{"compound": "ordered Sn₀.₇₅Si₀.₂₅O₂", "space_group": "P2, No. 3", "method": "SevenNet-0+D3(BJ) (machine-learned potential)", "bulk modulus [GPa]": 202}
{"compound": "Co₂Ni₂PtCuAl₆", "space_group": "Pmm2, No. 25", "method": "PET-OMat-S (machine-learned potential)", "bulk modulus [GPa]": 156}
{"compound": "Fe₆Sn₂GeSi₃", "space_group": "P6̄m2, No. 187", "method": "PET-OMat-S (machine-learned potential)", "bulk modulus [GPa]": 128}
{"compound": "YPtZn", "space_group": "I4mm", "method": "DFT (PBEsol)", "bulk modulus [GPa]": 113}
{"compound": "CdMgZn2O4", "space_group": "Amm2", "method": "DFT (PBEsol)", "bulk modulus [GPa]": 113}
{"compound": "BaSrHf2O6", "space_group": "I-42m", "method": "DFT (PBEsol)", "bulk modulus [GPa]": 163}
{"compound": "Fe₃Pt₂Ni₃", "space_group": "P4̄m2, No. 115", "method": "MACE-MPA-0 (machine-learned potential)", "bulk modulus [GPa]": 205}
{"compound": "B2 RuAl", "space_group": "Pm-3m", "method": "DFT (PBEsol)", "bulk modulus [GPa]": 220, "measured": "bulk modulus = 208 GPa"}